Within PBEsol on HSE06 geometries, an As dangling bond (backed by three Ga) (charge 0; spin moment 1 μB; 1.1 Å into the GaAs from the interface; nearest its centre are As at 0.0 Å, Ga at 2.4 Å and Ga at 2.5 Å) in a stack of HfO2 layer on the (110) surface of GaAs (remark: atoms' shifts narrowly missed their lab check; one small model of the interface) is found to have an initial-state contribution to the defect-induced Hf 4f binding-energy shift of an atom 4.4 Å from the defect's center of -0.03 eV and an initial-state contribution to the defect-induced O 1s binding-energy shift of an atom 4.5 Å from the defect's center of -0.05 eV.